{"formula": "Zn2SeO", "sg": "P-4m2, #115", "xc": "HSE06", "computed smallest direct gap [eV]": 1.482}